HSE06 ΔSCF on r²SCAN+rVV10 geometries gives a surface Hf atom (bonded to 6 O, and to Cl of the adsorbate; 2.4 Å below the adsorbate-free surface's top heavy atom) beside reacted HCl (split into Cl (on Hf) and H (on O)) on hydroxylated (-111) surface of monoclinic HfO2 (2.3 terminal OH/nm², 2.3 bridging OH/nm², 2.3 H2O/nm²) (adsorbate coverage of 0.76 per nm²) (remark: its lab check passed, but had no case like this; its calibration, in a metal, may not carry over; other products may be lower; less sure for a transition metal in a compound) a BE(Hf 4f7/2) relative to E_vac of the surface prior to adsorption (single-line experimental calibration) of 21.07 eV.

PBE0-D3(BJ)/SMD//B3LYP-D4 with no outer waters and a literature proton hydration energy predicts that H⁺ release from aqueous [Au(C6H5N3)(H2O)]⁺ to form dissolved [Au(C6H4N3)(H2O)] (ligand, in any protonation state: benzotriazole) (remark: the same calculation in ωB97M-V/SMD missed its lab check; the method's mean absolute error on like measurements is 4.1 log units) has a pK_a at 25 °C of 4.7.

ωB97M-V/C-PCM//B3LYP-D4 predicts that breaking of the Si–O bond (Si(OH)2-O in ring Si(OH)2O(SiH2O)4, cluster model of SiO2) by the H2PO4⁻ anion in aqueous solution (3 extra explicit H2O, [etchant] = 1 M, associative pathway) (remark: this method missed its lab check) has a G(reactant complex) − G(separated reactants) at 25 °C of 8.6 kJ/mol, a G_rel of the 1st TS (forming Si–O bond, 25 °C, zero at separated reactants) of 26.7 kJ/mol, a Gibbs free energy of the intermediate (adduct) relative to the separated reactants at 25 °C of 21.1 kJ/mol, a free energy of the second transition state (Si–O bond breaking and hydrogen transfer) with respect to the isolated reactants at 25 °C of 47.1 kJ/mol and a Gibbs free energy change from the separated reactants to the product complex at 25 °C of -0.9 kJ/mol.

DD-RSH-CAM predicts that gold at an interstitial site (Au_i) in zinc blende GaSb (space group F-43m, cubic) (remark: a lower state may be missing; this method missed its lab check) has an upper limit of the stable charge-state range of 1 e.

ωB97M-V//r²SCAN+rVV10 predicts that the ligand transfer F* + TiBr4 → Br* + TiFBr3, which hands Br to a top Ga atom (originally bonded to 3 F and 2 O) on surface-fluorinated β-Ga2O3(010), 11.6 F nm⁻² (in-plane supercell area: 1.37 nm2) (remark: r2SCAN+rVV10 missed its lab check on barriers; a higher saddle may lie on the way; a more strongly bound state lies off this path; the surface is metastable, as it has a lower form) has a maximum energy climb along the path through desorption, from any state to a later one of 0.72 eV.

transition-state theory on RPBE with PBEsol's prefactor gives the Au monomer at an A step (square microfacet) on Pd(111) (remark: the same calculation in r2SCAN+rVV10 missed its lab check on barriers; the slab's magnetism may be an artefact; the prefactor is assumed, and may be tenfold off) a push-out rate per path for descending the step at 25 °C of 7200 s⁻¹, a push-out rate per path for descending the step at 100 °C of 330000 s⁻¹, a push-out rate per path for descending the step at 250 °C of 2.5e+07 s⁻¹ and a push-out rate per path for descending the step at 400 °C of 2.8e+08 s⁻¹.

LAK on r²SCAN geometries predicts that an O atom (bonded to 3 Ga at 1.87 to 1.90 Å) in amorphous In-Ga-O with In:Ga = 1:5 (defect-free, melt-quenched sample 7) (remark: such values missed their lab check; a learned potential made the glass) has a ¹⁷O NMR quadrupolar coupling parameter C_Q of 6.17 MHz.

PBEsol on r²SCAN geometries gives an extra Co atom in amorphous Nb2O5 (charge +2, Fermi level at mid-gap, mean over cells' lowest sites) (remark: not checked against measurements; a learned potential made the glass) a heat of solution relative to bulk Co of -0.40 eV and an incorporation energy relative to an isolated Co atom of -6.22 eV.

LDA predicts that single-layer AlInS2Se with the α-In2Se3 structure, layer sequence S–Al–Se–In–S from the bottom (also polar but AbBaC-stacked, fixed at the polar form's lattice parameter, the polar form having its fourfold metal underneath) (remark: not checked against measurements) has a ΔE_tot w.r.t. the polar polymorph of -13.32 meV per 5-atom cell.

HSE06 on r²SCAN+rVV10 geometries predicts that La-doped m-HfO2 (P21/c), 6.25 cat% La, with 1.56% compensating O vacancies (coherent with the (111) plane of the polar phase at +1% biaxial strain, in its own most stable orientation, one SQS supercell (Hf30La2O63)) (remark: not checked against measurements) has a highest occupied energy level vs. that of the ferroelectric Pca2_1 film, aligned on the anions of -0.07 eV and an anion-aligned conduction band edge, with the polar Pca21 film's conduction band edge as zero of -0.02 eV.

r2SCAN gives an interstitial Ge in p-OSG (SiCOH), CH3/Si = 2/3 (averaged over cells with only the lowest-energy site of each counted) (remark: not checked against measurements; the glass is a bond-switching model) an ε(2+/1+) − E_v of 1.57 eV and an ε(1+/0) − E_v of 1.66 eV.

LC-ωPBE-D3(BJ)/SMD//B3LYP-D4 predicts that the reaction in water with H2O2 and Hf(OH)3(NHHf(OH)3) as reactants and Hf(OH)3(OOH) and Hf(OH)3(NH2) as products (pure water as a continuum only, non-dissociated solutes at 1 mol/L) (remark: checked against only a few measurements) has a G(products) − G(reactants) at 25 °C of -63.9 kJ/mol.

HSE06 predicts that the vacancy–gallium complex (VMg–GaMg) in B1 MgO (charge 0, spin 1/2, about Cs symmetry, nucleus: O with 5 Mg at 2.00 to 2.05 Å, 3.05 Å from the atom with the most spin) (remark: HSE06, which gave the structure, may spread the hole too far) has a ¹⁷O Fermi contact term of -3.49 MHz, an anisotropic ¹⁷O hyperfine coupling constant b (A∥ = a + 2b) of -6.02 MHz, a nuclear quadrupole coupling constant of ¹⁷O of 1.06 MHz, an electric field gradient asymmetry parameter of 0.61, a N↑ − N↓ in the atom's Voronoi cell of 0.034 electrons and a s-orbital spin population in the atom's PAW sphere of 0.001 electrons.

r²SCAN with HSE06 band edges predicts that a gadolinium-on-hafnium substitution (GdHf) in ordered Hf0.5Zr0.5O2 (space group P2_1, monoclinic) (ordered alloy, under the most favorable growth conditions for the defect, Δμ_Gd = -7.92 eV and Δμ_Hf = -9.21 eV relative to the elemental phases) (remark: the guest's 4f shell is frozen; not checked against measurements) has a formation energy at the VBM for charge state +1 of 1.28 eV, a formation energy at the VBM for charge state -1 of 2.66 eV and a formation energy (E_F = E_g/2) of -0.19 eV.

optB86b-vdW predicts that S-Ga-Ga-Se-Se-Ga-Ga-S (bottom to top) Ga2SSe bilayer of GaSe-type layers in AbbA BaaB stacking (stacking order: bottom → top, anions: uppercase) (remark: not checked against measurements) has an interlayer shear frequency ω_S in the rigid-layer model of 13.7 cm-1 and a wavenumber of the rigid-layer breathing mode of 27.8 cm-1.

HSE06 (partly with r²SCAN force constants) + T-matrix and Boltzmann transport predicts that Fe on Zr's site in monoclinic ZrO2 (space group P21/c) (charge -1, 5 unpaired electrons, no free-carrier scattering, 1e20 defects/cm³, averaged over directions) (remark: the same calculation in r2SCAN missed its lab check on dopants that give free carriers; the defect's scattering is probably a little low; leaves out scattering by the defect's spin or reorientation; the host's anharmonic force constants fit less well than usual) has a lattice thermal conductivity κ_L at 300 K including only the force-constant perturbation of the defect of 8.83 W m⁻¹ K⁻¹.

HSE06 on r²SCAN geometries gives an O vacancy (charge +1) in amorphous Ga-Zn-O with Ga:Zn = 5:1 (remark: not checked against measurements; a learned potential made the glass; such forms are almost never the stable ones; some sites may ionize in a larger cell; some sites aren't minima in HSE06) a second-moment width √M_2 of the whole EPR spectrum from In, Ga and H hyperfine couplings (mean value for 32 sites) of 98.8 mT, an rms width of the whole ESR spectrum from In, Ga and H hyperfine splittings (smallest of 32 sites) of 41.7 mT, a SD of the complete ESR hyperfine pattern from In, Ga and H (maximum of 32 sites) of 176.2 mT and a 1σ spread of ΔB_rms for the full ESR pattern from In, Ga and H hyperfine splittings (32 sites) of 36.8 mT.

PBEsol on HSE06 geometries gives a defect pair of a carbon vacancy and a vanadium-on-silicon substitution in 4H-SiC (4H polytype, charge 0, spin 1/2, on the hexagonal site of C and the hexagonal site of Si, about Cs symmetry, nucleus: Si with 4 C at 1.87 to 1.89 Å, 5.17 Å from the atom with the most spin, mean of 2 alike) (remark: the isotropic part lacks core polarization) an isotropic hyperfine interaction with the ²⁹Si nucleus of 6.54 MHz and a b(²⁹Si) (A∥ = a + 2b) of 0.42 MHz.

r²SCAN+rVV10 predicts that germanium (110), monolayer hydrogen-terminated (one H per top Ge atom), after 2.2 H per nm² are replaced by chlorine (in-plane supercell area: 1.36 nm2) has a broken back-bond count per simulation cell of 0.

LDA gives wurtzite AlN with Mg on 8.33% of the cation sites and Hf on 8.33% of the cation sites ((0001) film at +2% biaxial strain, one quasi-random Al40Mg4Hf4N48 cell, uniform polarization reversal through the layered hexagonal structure) (remark: the same calculation in r2SCAN+rVV10 missed its lab check; real films switch at far lower fields) an intrinsic coercive field for forward switching, from the steepest slope of the energy path of 17.9 MV/cm and an intrinsic coercive field from the maximum slope of the switching path, backward of 17.7 MV/cm.

RPBE gives migration of the Zr_Ni–V_Ni pair in Ni (space group Fm-3m, cubic) (path: the lowest for long-range travel) (remark: this method missed its lab check) a ΔP_min, lowest principal value of the transition-state elastic dipole tensor less the orientational average of the ground-state one (P > 0 for expansion) of -2.3 eV, a ΔP_2 (ΔP_1 ≤ ΔP_2 ≤ ΔP_3), principal values of the saddle-point elastic dipole minus the orientation-averaged ground-state dipole, positive = expansive of 2.4 eV and a ΔP_max, largest principal elastic dipole of the transition state after subtracting the orientation-averaged ground-state dipole (positive for dilatation of the crystal) of 8.4 eV.

LAK on r²SCAN geometries gives an O atom (bonded to 1 In and 3 Zn; 2.90 Å from the defect) at two interstitial H from a split H2 (charge 0; as one H on metal and a hydroxyl; the metals nearest to either H are Zn at 1.7 Å, Zn at 1.8 Å, Zn at 2.2 Å, In at 2.6 Å and In at 2.8 Å) in amorphous In-Ga-Zn oxide (In:Ga:Zn = 2:1:3) (remark: such values missed their lab check; a learned potential made the glass) a ¹⁷O NMR quadrupolar coupling parameter C_Q of -1.47 MHz.

RPBE ΔSCF on r²SCAN+rVV10 geometries predicts that an O atom (in ClMoO2; bonded to Mo, and to 3 W of the surface) of reacted MoO2Cl2 (split into ClMoO2 (on W) and Cl (on W)) on W(110), with half a layer of O in threefold hollows (2×1) (coverage 0.88 per nm²) (remark: not checked against measurements; other products may be lower) has an O 1s binding energy shift relative to O bonded to Mo in gas-phase MoO2Cl2 (work function of the adsorbate-free surface added) of -2.57 eV.

r²SCAN+rVV10 gives Ho-doped m-ZrO2 (P21/c), 18.8 cat% Ho, with 4.69% compensating O vacancies (fully relaxed Zr26Ho6O61 supercell, one special quasi-random structure) a mean Ho charge state from Bader partitioning, positive for electron loss of 2.20 e, a mean Zr charge state from Bader partitioning, positive for electron loss of 2.67 e and a mean O charge state from Bader partitioning, positive for electron loss of -1.35 e.